{"formula": "alumina with an OsRu metal gate", "xc": "r2SCAN with HSE06 band edges", "remark": "a learned potential made the glass; doubtful", "p-type SBH [eV]": 3.74}
{"formula": "alumina with an IrNi metal gate", "xc": "r2SCAN with HSE06 band edges", "remark": "a learned potential made the glass; doubtful", "p-type SBH [eV]": 3.81}
{"formula": "zirconia with a HfW metal gate", "xc": "r2SCAN with HSE06 band edges", "remark": "a learned potential made the glass; doubtful", "p-type SBH [eV]": 4.21}
{"formula": "SbTi on amorphous HfO2", "xc": "r2SCAN with HSE06 band edges", "remark": "a learned potential made the glass; doubtful", "p-type SBH [eV]": 3.98}
{"formula": "1L bismuth telluride/tantalum disulfide", "xc": "r2SCAN+rVV10 with HSE06 band edges", "remark": "this method failed a lab check: a barrier's change between two contacts, against spectra", "p-type SBH [eV]": 0.152}
{"formula": "amorphous Si0.8Zn0.2O1.8 on GaN", "xc": "r2SCAN with hybrid band edges", "remark": "a learned potential made the glass", "valence-band offset ΔEv (hole barrier) [eV]": 2.47}
{"formula": "zirconia with an Ir₃Tc metal gate", "xc": "r2SCAN with HSE06 band edges", "remark": "a learned potential made the glass; doubtful", "p-type SBH [eV]": 3.24}
{"formula": "zirconia with a HfTa metal gate", "xc": "r2SCAN with HSE06 band edges", "remark": "a learned potential made the glass; doubtful", "p-type SBH [eV]": 4.22}